Computed values

the gas-phase dissociative electron attachment e⁻ + InMe(NH2)2 → In(NH2)2⁻ + CH3 was studied in r2SCAN-D4//ωB97X-D3(BJ) (remark: not checked against measurements), where its thermodynamic energy threshold E_thr at 0 K equals 0.70 eV.